Q: What does r²SCAN give for the Mössbauer hyperfine parameters of 121Sb in Sr₂Pd₅Cu₂Sb in P4/mbm?
A: The Sb isomer shift relative to InSb is 0.89 mm/s, the antimony nuclear quadrupole coupling e²Qq is -6.37 mm/s, the Vzz at the Sb nucleus is 14.5 ×10²¹ V/m² and the Sb-site field-gradient asymmetry parameter is 0.00.

Q: What does r²SCAN give for the Mössbauer hyperfine parameters of 121Sb in double perovskite Sr₂TmSbO₆?
A: The Sb isomer shift relative to InSb is 8.47 mm/s, the antimony nuclear quadrupole coupling e²Qq is -0.31 mm/s, the Vzz at the Sb nucleus is 0.71 ×10²¹ V/m² and the Sb-site field-gradient asymmetry parameter is 0.79.

Q: What does r²SCAN give for the Mössbauer hyperfine parameters of 121Sb in half-Heusler YbPtSb?
A: The Sb isomer shift relative to InSb is 1.22 mm/s, the antimony nuclear quadrupole coupling e²Qq is 0.04 mm/s, the Vzz at the Sb nucleus is -0.091 ×10²¹ V/m² and the Sb-site field-gradient asymmetry parameter is 0.00.

Task: estimate the r²SCAN result for the Mössbauer hyperfine parameters of 121Sb in ZnSbF₆ in R-3.
Answer: Sb isomer shift relative to InSb -2.67 mm/s, antimony nuclear quadrupole coupling e²Qq 0.38 mm/s, Vzz at the Sb nucleus -0.86 ×10²¹ V/m² and Sb-site field-gradient asymmetry parameter 0.00

Task: estimate the r²SCAN result for the Mössbauer hyperfine parameters of 121Sb in ZnSbF₇ in Imma.
Answer: Sb isomer shift relative to InSb 9.81 mm/s, antimony nuclear quadrupole coupling e²Qq 5.68 mm/s, Vzz at the Sb nucleus -13.0 ×10²¹ V/m² and Sb-site field-gradient asymmetry parameter 0.20

Q: What does r2SCAN+rVV10 give for the 121Sb Mössbauer spectrum of Na2MgZnSb2 in Ibam?
A: The Sb isomer shift relative to InSb is 0.97 mm/s, the antimony nuclear quadrupole coupling e²Qq is 3.58 mm/s, the Vzz at the Sb nucleus is -8.16 ×10²¹ V/m² and the Sb-site field-gradient asymmetry parameter is 0.60.

Q: What does r2SCAN+rVV10 give for the 121Sb Mössbauer spectrum of AmSb in Fm-3m?
A: The Sb isomer shift relative to InSb is 0.65 mm/s, the antimony nuclear quadrupole coupling e²Qq is 1.37 mm/s, the Vzz at the Sb nucleus is -3.12 ×10²¹ V/m² and the Sb-site field-gradient asymmetry parameter is 0.00.

Q: What does r²SCAN give for the 121Sb Mössbauer spectrum of CsSbClF3 in I-42m?
A: The Sb isomer shift relative to InSb is -6.10 mm/s, the antimony nuclear quadrupole coupling e²Qq is 14.50 mm/s, the Vzz at the Sb nucleus is -33.1 ×10²¹ V/m² and the Sb-site field-gradient asymmetry parameter is 0.01.

Task: estimate the r2SCAN+rVV10 result for the Mössbauer hyperfine parameters of 121Sb in PuSb (plutonium monoantimonide) in P4/mmm.
Answer: Sb isomer shift relative to InSb 0.61 mm/s, antimony nuclear quadrupole coupling e²Qq 3.14 mm/s, Vzz at the Sb nucleus -7.16 ×10²¹ V/m² and Sb-site field-gradient asymmetry parameter 0.00

Task: estimate the r2SCAN+rVV10 result for the Mössbauer hyperfine parameters of 121Sb in BaPdSb in P6₃/mmc.
Answer: Sb isomer shift relative to InSb 1.30 mm/s, antimony nuclear quadrupole coupling e²Qq 8.16 mm/s, Vzz at the Sb nucleus -18.6 ×10²¹ V/m² and Sb-site field-gradient asymmetry parameter 0.00

Task: estimate the r²SCAN result for the Mössbauer hyperfine parameters of 121Sb in Cs₂Sb₂B₂O₇ in P-3m1.
Answer: Sb isomer shift relative to InSb -1.06 mm/s, antimony nuclear quadrupole coupling e²Qq 13.64 mm/s, Vzz at the Sb nucleus -31.1 ×10²¹ V/m² and Sb-site field-gradient asymmetry parameter 0.00

Q: What does r²SCAN give for the Mössbauer hyperfine parameters of 121Sb in Ti₅Si₂Sb in I4/mcm?
A: The Sb isomer shift relative to InSb is 2.40 mm/s, the antimony nuclear quadrupole coupling e²Qq is -3.41 mm/s, the Vzz at the Sb nucleus is 7.77 ×10²¹ V/m² and the Sb-site field-gradient asymmetry parameter is 0.00.

Task: estimate the r²SCAN result for the Mössbauer hyperfine parameters of 121Sb in EuSbBS₄ in Pnma.
Answer: Sb isomer shift relative to InSb -4.37 mm/s, antimony nuclear quadrupole coupling e²Qq 12.57 mm/s, Vzz at the Sb nucleus -28.7 ×10²¹ V/m² and Sb-site field-gradient asymmetry parameter 0.43

Task: estimate the r2SCAN+rVV10 result for the 121Sb Mössbauer spectrum of CaSbAs in Cmcm.
Answer: Sb isomer shift relative to InSb -1.36 mm/s, antimony nuclear quadrupole coupling e²Qq 16.62 mm/s, Vzz at the Sb nucleus -37.9 ×10²¹ V/m² and Sb-site field-gradient asymmetry parameter 0.01

Task: estimate the r²SCAN result for the Mössbauer hyperfine parameters of 121Sb in Cu₂V₃Sb(PO₄)₆ in P1.
Answer: Sb isomer shift relative to InSb 10.14 mm/s, antimony nuclear quadrupole coupling e²Qq -1.16 mm/s, Vzz at the Sb nucleus 2.65 ×10²¹ V/m² and Sb-site field-gradient asymmetry parameter 0.81

Q: What does r²SCAN give for the Mössbauer hyperfine parameters of 121Sb in NdSbO₄ (neodymium orthoantimonate) in P2₁/c?
A: The Sb isomer shift relative to InSb is 8.09 mm/s, the antimony nuclear quadrupole coupling e²Qq is -3.09 mm/s, the Vzz at the Sb nucleus is 7.04 ×10²¹ V/m² and the Sb-site field-gradient asymmetry parameter is 0.21.